First-principles data

According to r2SCAN + dilute-defect thermodynamics, iridium monosilicide (space group Pnma) (Ir excess of 0.2 at.%) (remark: this method missed its lab check on diffusion in compounds; the perfect crystal would probably distort at 0 K; a lower path may exist; the crystal distorts easily, so it may depend on the cell; may not be converged with the cell's size) has an effective activation energy at 300 °C of diffusion by the Ir vacancy, formation plus migration (along c) of 5.84 eV, an effective activation energy at 300 °C of diffusion by the Si vacancy, formation plus migration (along c) of 2.49 eV, an effective activation energy at 300 °C of diffusion by the Ir antisite-vacancy pair, formation plus migration (along c) of 2.10 eV, an effective activation energy at 300 °C of diffusion by the Si antisite-vacancy pair, formation plus migration (along c) of 11.07 eV, an effective activation energy at 300 °C of diffusion by the divacancy, formation plus migration (along c) of 5.15 eV and an effective activation energy at 300 °C of diffusion by the Ir interstitial, formation plus migration (along c) of 3.21 eV.